Computed values

Q: What does ωB97M-V//ωB97X-D3(BJ) give for Br⁺ elimination from TeO2Br2⁺ in vacuum to yield TeO2Br (remark: not checked against measurements)?
A: The energy change on dissociation at 0 K is 2.67 eV.

Q: What does ωB97M-V//r2SCAN+rVV10 give for the reaction O-H* + Zr(NMe2)4 → O-Zr(NMe2)3* + HNMe2 (Zr(NMe2)4 = tetrakis(dimethylamido)zirconium) at a full inhibitor layer of bis(dimethylamino)dimethylsilane (bound by SiMe2(NMe2)2 + H* → SiC4H12N* + C2H7N; 2.3 per nm²) on hydroxylated monoclinic ZrO2(-111) with 4.5 bridging OH nm⁻² (1.33 nm² surface unit cell) (remark: not checked against measurements; from a constrained structure, not a true saddle; the reference layer relaxed to a lower form)?
A: The energy of the transition state with respect to the separated reactants is 4.47 eV, the ΔE‡ (from the adsorbed state) is 5.17 eV and the ΔE‡ shift of the TS level by the inhibitor (inhibited − uninhibited, best site on each) is 7.18 eV.

Task: estimate the r2SCAN-D4//ωB97X-D3(BJ) result for electron-attachment-induced CF3 loss from gas-phase SiH3(CF3) giving SiH3⁻ (remark: not checked against measurements).
Answer: thermochemical onset at 0 K 2.03 eV

Q: What does harmonic transition-state theory on rev-vdW-DF2 give for the decomposition of surface-bound CH2CH(CH)O to surface-bound CH2CH(C)O and hydrogen adatom on Rh(211) (remark: this method missed its lab check on barriers)?
A: The 200 °C forward rate constant, log10(k/s⁻¹) is 9.5, the 300 °C forward rate constant, log10(k/s⁻¹) is 10.2, the 400 °C forward rate constant, log10(k/s⁻¹) is 10.7 and the log10 of the reverse rate constant in s⁻¹ at 300 °C, per site at unit coverages is 4.8.